{"compound": "intermetallic Hg2In4Pb3(01-12) slab", "space_group": "P-3m1, trigonal", "method": "r2SCAN", "WF [eV]": 3.9}